First-principles data

## HfZrGe₂As₂ (space group No. 99)
optB88-vdW results
average volume per atom: 19.3 A^3/atom

## Ba₄PbO₅ (space group No. 79), (001) in-plane biaxial strain of +2%
DFT (r2SCAN) results
perpendicular strain ε⊥ along the (001) normal: -1.386 %